formula & symmetry & case & method & remark & result \\
\hline
hafnium nitride (Hf$_{5}$N$_{4}$) & No. 166 & substitutional carbon impurity at the nitrogen site (site 2 of 2), 1 out of 16 & r2SCAN & - & electronic density of states near the Fermi level (within about 0.4 eV) 0.394 states/eV per atom \\
SrZnIn3 & Fmm2 & - & r2SCAN & - & a 6.541 Å; unit-cell edge length b 6.543 Å; unit cell dimension c 12.12 Å; crystallographic density D$_{x}$ 6.371 g/cm3; mean nearest-neighbor separation 2.868 Å; mean nearest-neighbour (NN) separation for indium 2.733 Å \\
intermetallic IrCo (010) & No. 62 & 8.4 Å thick & HSE06 & - & work function 5.0 eV \\
intermetallic CaLa$_{2}$Ag$_{6}$ & No. 191 & - & PET-OMat-S (machine-learned potential) & - & c$_{44}$ 15.45 GPa; Poisson's ratio from the Hill-averaged bulk and shear moduli 0.367; longitudinal wave speed c$_{L}$ in a polycrystal 3.000 km s⁻¹; polycrystalline shear wave velocity 1.373 km s⁻¹; elastic Debye temperature θ$_{D}$ 157.9 K \\
TiNb3 & Fm-3m & Zr substituting for Ti, 1 in 8 & v2-sregTM & - & electronic density of states near the Fermi level (within about 0.4 eV) 1.637 states/eV per atom \\
Sc4As3S & Cmmm & neutral As interstitial, 32-atom cell, from the pure elements & OFR2 & doubtful: it includes the strain energy of another functional's geometry & E$_{form}$ 3.5 eV \\
UAsTe & No. 129 & substitutional selenium impurity at the tellurium site, 1 out of 8 & HISS & doubtful: the cells may be in different spin or electronic states, so their differences needn't come from the stated change & M$_{tot}$ per cell 19.74 μB; largest local spin magnetic moment μ$_{spin}$ 2.652 μB \\
cobalt nickel germanide (CoNi$_{6}$Ge$_{4}$) & No. 156 & neutral germanium vacancy (next to 10 Ni), vs. pure elements, 33 atoms/cell & PBEsol & - & E$_{form}$ 1.6 eV \\
palladium selenide (Pd$_{3}$Se$_{2}$) & No. 146 & substitutional phosphorus impurity at the selenium site, 1 out of 14 & PBEsol & - & substitutional energy -0.2 eV \\
orthorhombic SiP$_{2}$ & No. 62 & sheet, 2-layer-thick film & LDA & - & electron effective mass 0.25 mₑ \\
calcium iridium nickel phosphide (CaIrNiP$_{2}$) & No. 119 & (100)-oriented surface, 7.9 Å thick & PBEsol & - & electronic density of states near the Fermi level (within about 0.2 eV) 0.437 states/eV per atom \\
intermetallic CrMnFeGa & No. 216 & substitutional cadmium impurity at the manganese site, 1 out of 8 & PBEsol & - & a 5.667 Å; average distance from the dopant site to its 8 nearest neighbors 2.576 Å; volumetric strain based on volume per atom 2.655 % \\